Calculated properties

Compound; Symmetry; Theory; Result
C12H12CoN8O2; P21/c, monoclinic; r2SCAN+rVV10; "shortest O–H distance 0.98 angstrom; shortest C–H distance 1.08 angstrom; closest N–N contact distance 1.16 angstrom; shortest C–N distance 1.34 angstrom; closest C–C contact distance 1.38 angstrom; shortest Co–N distance 2.09 angstrom"
Pt3AlSi5; C2/c; r²SCAN; "DOS at the Fermi level (SOC included) 0.16 per eV per atom; SOC-corrected cohesive energy 5.28 eV per atom"
Y5MgRh4; P4/mmm, tetragonal; r²SCAN; "reflectance at 450 nm 39 %; reflectance at 550 nm 41 %; reflectance at 633 nm 52 %; reflectance at 650 nm 54 %"
KSrBi; Pnma; r2SCAN+rVV10; "principal EFG component Vzz at the K site 0.62 ×10²¹ V/m²; K quadrupolar asymmetry parameter ηQ 0.60; magnitude of CQ(K) 0.907 MHz; position of the highest-frequency peak in the potassium NQR spectrum 0.480 MHz; principal EFG component Vzz at the Sr site 2.03 ×10²¹ V/m²; Sr quadrupolar asymmetry parameter ηQ 0.39"